formula  symmetry  theory  formation energy from the elements [eV atom⁻¹]
MnSb$_{2}$  #58  PET-OMat-S (machine-learned potential)  -0.01